First-principles data

Sr₄GeSi₃O₈(OH)₈ (space group P2)
functional: derived from a search for surface states (r²SCAN)
remark: may differ on a face or cut of like energy
fraction of the bulk semilocal band gap retained at the surface: 91 %